Simulation summary

formula; symmetry; functional; remark; mixing enthalpy with respect to Pm-3m FrSrF3 and Pm-3m FrBaF3 [meV/atom]
Fr2BaSrF6; Fm-3m, #225; LAK; doubtful: it includes the strain energy of another functional's geometry; -2.235